Task: estimate the HSE06 hybrid DFT result for Si2GeSn (Ama2).
Answer: computed energy separation between the highest filled and lowest empty states 0.060 eV

Q: What does optB86b-vdW give for lanthanum substituting for barium (La_Ba) (5-fold site) in Ba2OFAt (No. 12) (substitution level 1/12) (remark: doubtful: it includes the strain energy of another functional's geometry)?
A: The substitutional energy is 0.08 eV.